DFT results

the aqueous cleavage of the Si-Si bond of Si(OH)3-SiH3 (a cluster model of silicon) by water (helped by F⁻) (3 further explicit waters, etchant at 1 mol/L, associative path) was studied in ωB97M-V/SMD//B3LYP-D4 (remark: this method missed its lab check), where its Gibbs energy barrier at 25 °C (largest rise from the reactants or any minimum reached first) equals 71.9 kJ/mol, its log10 of the Eyring rate per bond in s⁻¹ (25 °C, 1 mol/L of etchant) equals 0.2 and its log10 of the second-order Eyring rate constant per bond in L mol⁻¹ s⁻¹ (25 °C, dilute limit) equals 0.2.

Within r²SCAN-D4/SMD//B3LYP-D4, the F⁻-induced scission of the Hf–O bond of HfF3-OSi(OH)3 (a model cluster for Hf silicate) in water (extra explicit waters: 3, etchant: 1 M, path: new group binds to the metal first) (remark: this method missed its lab check; rough, as its top isn't a saddle; the metal has fewer neighbors than in many solids, so may react far more easily than its film; the metal may hold too few waters; ωB97M-V's barriers on metals are below measured ones; forms with a further bridge, which can be much lower, were left out) is found to have a Gibbs energy barrier at 25 °C (largest rise from the reactants or any minimum reached first) of 53.5 kJ/mol and a log10 of the Eyring rate per bond in s⁻¹ (25 °C, 1 mol/L of etchant) of 3.4.

Within DLPNO-CCSD(T)/CBS//B3LYP-D4 plus ωB97M-V/SMD solvation, H3O⁺-assisted B–O bond scission by aqueous HF in the B(OH)2–OSi(OH)3 cluster model of borosilicate glass (1 M pre-complexed etchant, +3 explicit H2O, associative route, alternative to the lowest route found) (remark: this method missed its lab check) is found to have a Gibbs energy barrier at 25 °C (largest rise from the reactants or any minimum reached first) of 54.0 kJ/mol.

Within ωB97M-V/C-PCM//B3LYP-D4, aqueous Si-O scission with the HF/H3O⁺ pair as the etchant (Si(OSiH3)F2-OSiH3 cluster for SiO2) (1 M pre-complexed etchant, +3 explicit H2O, associative route) (remark: this method missed its lab check) is found to have a Gibbs energy barrier at 25 °C (largest rise from the reactants or any minimum reached first) of 70.6 kJ/mol and a log10 of the Eyring rate per bond in s⁻¹ (25 °C, 1 mol/L of preassociated etchant) of 0.4.

the aqueous oxidation of the Si-Si bond of SiH-Si at a corner of a ten-atom cage cut from silicon and capped with H, as on a (111) face (a cluster model of silicon) by H2O2 (+3 explicit H2O, 1 M etchant, 1-step oxidation) was studied in ωB97M-V/C-PCM//B3LYP-D4 (remark: this method missed its lab check), where its Gibbs energy barrier at 25 °C (largest rise from the reactants or any minimum reached first) equals 130.4 kJ/mol and its log10 of the Eyring rate per bond in s⁻¹ (25 °C, 1 mol/L of etchant) equals -10.1.

Si–N bond cleavage by HF together with H3O⁺ in the silicon nitride cluster model Si(NH2)3-NHSi(NH2)3 in aqueous solution (1 M pre-complexed etchant, +3 explicit H2O, associative route, alternative to the lowest route found) was studied in LC-ωPBE-D3(BJ)/SMD//B3LYP-D4 (remark: this method missed its lab check; ωB97M-V's Si-N barriers are far below those from measured etch rates), where its Gibbs energy barrier at 25 °C (largest rise from the reactants or any minimum reached first) equals 60.1 kJ/mol.

Within ωB97M-V/SMD//B3LYP-D4, the breaking of the silicon-silicon bond in SiH(OH)2-SiH3 (a molecular model of silicon) by the F⁻ ion in water (3 extra explicit H2O, [etchant] = 1 M, associative alternative to the lowest pathway found) (remark: this method missed its lab check) is found to have a Gibbs energy barrier at 25 °C (largest rise from the reactants or any minimum reached first) of 42.5 kJ/mol.

the cleavage of the Ge–H bond in GeH3-H by aqueous HF (with 3 extra water molecules treated explicitly, 1 mol L⁻¹ etchant, direct pathway involving no adduct) was studied in LC-ωPBE-D3(BJ)/SMD//B3LYP-D4 (remark: this method missed its lab check; ωB97M-V's barriers for Ge and SiGe are far above those from measured etch rates), where its Gibbs energy barrier at 25 °C (largest rise from the reactants or any minimum reached first) equals 144.8 kJ/mol and its log10 of the Eyring rate per bond in s⁻¹ (25 °C, 1 mol/L of etchant) equals -12.6.

Within DLPNO-CCSD(T)/CBS//B3LYP-D4 plus ωB97M-V/SMD solvation, the Si–H hydrolysis step for Si(SiH3)3-H in water, facilitated by HF (silicon cluster model) (with 3 extra explicit water molecules and 1 M etchant, via a direct route with no adduct, other than the lowest route identified) (remark: this method missed its lab check) is found to have a Gibbs energy barrier at 25 °C (largest rise from the reactants or any minimum reached first) of 169.7 kJ/mol.

In-N bond breaking by HCl(aq) in InN modeled as an In(OH)2(H2O)-NH2 cluster (pathway with the new ligand coordinating to the metal first, 3 additional explicit waters, preformed etchant complex at 1 mol/L) was studied in ωB97M-V/SMD//B3LYP-D4 (remark: this method missed its lab check; the metal has fewer neighbors than in many solids, so may react far more easily than its film; the metal may hold too few waters; ωB97M-V's barriers on metals are below measured ones), where its Gibbs energy barrier at 25 °C (largest rise from the reactants or any minimum reached first) equals 47.8 kJ/mol and its log10 of the Eyring rate per bond in s⁻¹ (25 °C, 1 mol/L of preassociated etchant) equals 4.4.

H3O⁺-mediated Ti–O bond hydrolysis in TiF3–OTi(OH)3 (TiO2 cluster model) in aqueous solution (1 M etchant, +3 explicit H2O, hydrolytic cleavage) was studied in PBE0-D3(BJ)/SMD//B3LYP-D4 (remark: this method missed its lab check; probably too high, as the hydronium must stay beside the bond; the metal has fewer neighbors than in many solids, so may react far more easily than its film; the metal may hold too few waters; ωB97M-V's barriers on metals are below measured ones; forms with a further bridge, which can be much lower, were left out), where its Gibbs energy barrier at 25 °C (largest rise from the reactants or any minimum reached first) equals 51.2 kJ/mol and its log10 of the Eyring rate per bond in s⁻¹ (25 °C, 1 mol/L of etchant) equals 3.8.

Within PBE0-D3(BJ)/SMD//B3LYP-D4, Si-Si scission by HCl(aq) (Si model cluster: Si(OH)3-SiH3) (1 M pre-complexed etchant, +3 explicit H2O, associative route, alternative to the lowest route found) (remark: this method missed its lab check) is found to have a Gibbs energy barrier at 25 °C (largest rise from the reactants or any minimum reached first) of 125.0 kJ/mol.

Within r²SCAN-D4/SMD//B3LYP-D4, the aqueous Si-Si bond oxidation reaction Si(SiH3)2(OH)-SiH3 + H2O2 (cluster model of silicon) (no further explicit waters, etchant at 1 mol/L, one-step oxidation) (remark: this method missed its lab check; a closed shell was kept, though an open one is lower) is found to have a Gibbs energy barrier at 25 °C (largest rise from the reactants or any minimum reached first) of 82.2 kJ/mol and a log10 of the Eyring rate per bond in s⁻¹ (25 °C, 1 mol/L of etchant) of -1.6.

water-induced Si–O bond scission in aqueous SiF3-OSiF3 (a molecular model of SiO2) (competing associative path, not the lowest found, 3 extra explicit waters, pure water) was studied in ωB97M-V/SMD//B3LYP-D4 (remark: this method missed its lab check; rough, as a constrained structure stands in for a saddle), where its Gibbs energy barrier at 25 °C (largest rise from the reactants or any minimum reached first) equals 32.8 kJ/mol.

Within ωB97M-V/SMD//B3LYP-D4, OH⁻-mediated Si–N bond breaking in the Si(NH2)2(OH)-N(SiH3)2 cluster model of silicon nitride in water (1 M etchant, 3 more waters treated explicitly, associative channel) (remark: this method missed its lab check; ωB97M-V's Si-N barriers are far below those from measured etch rates) is found to have a Gibbs energy barrier at 25 °C (largest rise from the reactants or any minimum reached first) of 58.7 kJ/mol, a log10 of the Eyring rate per bond in s⁻¹ (25 °C, 1 mol/L of etchant) of 2.5 and a log10 of the second-order Eyring rate constant per bond in L mol⁻¹ s⁻¹ (25 °C, dilute limit) of 3.9.

germanium Ge-Ge bond oxidation (aqueous, oxidizer H2O2, cluster model GeH(GeH3)(OH)-GeH3) (3 extra explicit H2O, [etchant] = 1 M, multistep oxidation pathway) was studied in r²SCAN-D4/SMD//B3LYP-D4 (remark: this method missed its lab check; ωB97M-V's barriers for Ge and SiGe are far above those from measured etch rates), where its Gibbs energy barrier at 25 °C (largest rise from the reactants or any minimum reached first) equals 107.8 kJ/mol and its log10 of the Eyring rate per bond in s⁻¹ (25 °C, 1 mol/L of etchant) equals -6.1.

the aqueous cleavage of the Ge-O bond of Ge(OH)2F-OSiH3 (a cluster model of SiGe's oxide) by H3PO4 (3 further explicit waters, etchant at 1 mol/L, associative path) was studied in PBE0-D3(BJ)/SMD//B3LYP-D4 (remark: this method missed its lab check), where its Gibbs energy barrier at 25 °C (largest rise from the reactants or any minimum reached first) equals 45.9 kJ/mol and its log10 of the Eyring rate per bond in s⁻¹ (25 °C, 1 mol/L of etchant) equals 4.8.

Si-Si scission by NH3(aq) (Si model cluster: Si(SiH3)(OH)2-SiH3) (1 M etchant, 3 more waters treated explicitly, associative channel) was studied in r²SCAN-D4/SMD//B3LYP-D4 (remark: this method missed its lab check), where its Gibbs energy barrier at 25 °C (largest rise from the reactants or any minimum reached first) equals 89.6 kJ/mol and its log10 of the Eyring rate per bond in s⁻¹ (25 °C, 1 mol/L of etchant) equals -2.9.

Within PBE0-D3(BJ)/SMD//B3LYP-D4, the aqueous cleavage of the Hf-O bond of Hf(OH)3-OAl(OH)2(H2O) (a cluster model of doped or mixed HfO2) by F⁻ (3 further explicit waters, etchant at 1 mol/L, a path on which the metal first binds the new group) (remark: this method missed its lab check; the metal has fewer neighbors than in many solids, so may react far more easily than its film; the metal may hold too few waters; ωB97M-V's barriers on metals are below measured ones; forms with a further bridge, which can be much lower, were left out) is found to have a Gibbs energy barrier at 25 °C (largest rise from the reactants or any minimum reached first) of 48.3 kJ/mol and a log10 of the Eyring rate per bond in s⁻¹ (25 °C, 1 mol/L of etchant) of 4.3.

the aqueous cleavage of the Si-O bond of Si(OSiH3)2(OH)-OSiH3 (a cluster model of SiO2) by H2SO4 (3 further explicit waters, etchant at 1 mol/L, its parts already together, associative path) was studied in ωB97M-V/SMD//B3LYP-D4 (remark: this method missed its lab check), where its Gibbs energy barrier at 25 °C (largest rise from the reactants or any minimum reached first) equals 68.5 kJ/mol and its log10 of the Eyring rate per bond in s⁻¹ (25 °C, 1 mol/L of preassociated etchant) equals 0.8.

Within ωB97M-V/C-PCM//B3LYP-D4, Mo-O bond breaking by HBr(aq) in MoO3 modeled as a MoO2(OH)-OMoO2OH cluster (pathway with the new ligand coordinating to the metal first, 3 additional explicit waters, preformed etchant complex at 1 mol/L) (remark: this method missed its lab check; the vibrations don't confirm a saddle; the metal has fewer neighbors than in many solids, so may react far more easily than its film; the metal may hold too few waters; ωB97M-V's barriers on metals are below measured ones; forms with a further bridge, which can be much lower, were left out) is found to have a Gibbs energy barrier at 25 °C (largest rise from the reactants or any minimum reached first) of 41.0 kJ/mol and a log10 of the Eyring rate per bond in s⁻¹ (25 °C, 1 mol/L of preassociated etchant) of 5.6.

Within r²SCAN-D4/SMD//B3LYP-D4, the aqueous cleavage of the Si-Cl bond of Si(SiH3)3-Cl (a cluster model of silicon after a halogen's etch) by OH⁻ (3 further explicit waters, etchant at 1 mol/L, direct path with no adduct) (remark: this method missed its lab check; rough, as its top isn't a saddle) is found to have a Gibbs energy barrier at 25 °C (largest rise from the reactants or any minimum reached first) of 41.9 kJ/mol and a log10 of the Eyring rate per bond in s⁻¹ (25 °C, 1 mol/L of etchant) of 5.5.

Si-C bond breaking by acid hydrolysis (H3O⁺, aqueous) in the Si(CH3)2(OH)-CH3 cluster model of a low-dielectric-constant organosilicate (with 3 extra explicit water molecules and 1 M etchant, via a direct route with no adduct, other than the lowest route identified) was studied in LC-ωPBE-D3(BJ)/SMD//B3LYP-D4 (remark: this method missed its lab check; probably too high, as the hydronium must stay beside the bond), where its Gibbs energy barrier at 25 °C (largest rise from the reactants or any minimum reached first) equals 164.9 kJ/mol.

the aqueous oxidation of the Si-Si bond of Si(SiH3)(OH)2-SiH3 (a cluster model of silicon) by peracetic acid with HF (multi-step oxidation pathway, 3 extra explicit waters, 1 mol L⁻¹ pre-associated etchant) was studied in LC-ωPBE-D3(BJ)/SMD//B3LYP-D4 (remark: this method missed its lab check), where its Gibbs energy barrier at 25 °C (largest rise from the reactants or any minimum reached first) equals 92.0 kJ/mol and its log10 of the Eyring rate per bond in s⁻¹ (25 °C, 1 mol/L of preassociated etchant) equals -3.3.